DFT results

crystal; case; theory; remark; Mo Bader charge (ground state) [e]; net Bader charge of the core-ionized molybdenum atom, core-hole charge included [e]
bare Mo(110); "surface Mo atom (bonded to H and 10 Mo; level with the adsorbate-free surface's top heavy atom; one of 2 alike) beside the adsorbed product of the step BH3 → BH2* + H*, coverage 0.89 per nm²"; r2SCAN on r2SCAN+rVV10 geometries; the product may have lower forms; 0.08; -0.36